Within r2SCAN0, Na₆Mo₁₀O₃₃ in P1̄ is found to have a calculated band gap of 5.59 eV. Within HSE06 hybrid DFT, AgAl₃Sb₂Te₂ in P4̄m2 is found to have a calculated band gap of 1.57 eV.